NbTaC2 (110) surface (space group P4/mmm), 11.1 Å film by DFT (PBEsol) → mean distance to the nearest neighbour 2.167 Å, distance between the film's outermost nuclei 9.040 Å, shortest distance between two atoms 2.089 Å
SnZnSe2 (space group R3m), free-standing 2D crystal, 1 layer by PBE+D3(BJ) → mean distance to the nearest neighbour 2.566 Å, height between the outermost atoms 4.908 Å, lattice constant a 3.997 Å